First-principles data

decomposition of surface-bound Al(CH3)F2 to surface-bound Al(CH3)F and fluorine adatom on Rh(211)
functional: rev-vdW-DF2
aluminum-fluorine distance in the activated complex (bond being broken): 2.53 Å
absolute value of the transition-state imaginary frequency, frozen slab: 143 cm⁻¹
q_Bader(ads) at the TS: 0.01 e
ZPVE correction to the forward barrier height: -0.04 eV

F transfer from Al(N(CH3)2)2F* to the Al/Rh-terminated RhAl(110) surface to give Al(N(CH3)2)2* and F*
functional: rev-vdW-DF2
aluminum-fluorine distance in the activated complex (bond being broken): 3.48 Å
absolute value of the transition-state imaginary frequency, frozen slab: 16 cm⁻¹
q_Bader(ads) at the TS: -0.45 e
ZPVE correction to the forward barrier height: -0.04 eV

the reaction Al(CH3CH(CH2)CH3)3F* → Al(CH3CH(CH2)CH3)3* + F* on Al/Ir-terminated IrAl(110)
functional: rev-vdW-DF2
remark: the barrier may be far too high, as the path may not begin at the reactant's lowest pose
aluminum-fluorine distance in the activated complex (bond being broken): 2.56 Å
absolute value of the transition-state imaginary frequency, frozen slab: 71 cm⁻¹
q_Bader(ads) at the TS: -0.73 e
ZPVE correction to the forward barrier height: -0.18 eV

Al(N(CH3)2)F* → Al(N(CH3)2)* + F* on the Al-terminated γ-TiAl(110) surface
functional: rev-vdW-DF2
aluminum-fluorine distance in the activated complex (bond being broken): 3.52 Å
absolute value of the transition-state imaginary frequency, frozen slab: 79 cm⁻¹
q_Bader(ads) at the TS: -1.65 e
ZPVE correction to the forward barrier height: -0.02 eV